Q: What does r²SCAN+rVV10 give for ScTe2 in P-3m1?
A: The V/N is 30 Å^3/atom.